DFT results

| Formula | Space group | Method | Remark | Excess enthalpy over a mechanical mixture of I4/m Sr2HfTiO6 and I4/m Pb2HfTiO6 [meV per atom] |
|---|---|---|---|---|
| SrPbHfTiO6 | I-4 | SevenNet-0 (machine-learned potential) | doubtful: the cell and its end members may not have kept one structure | -1.050 |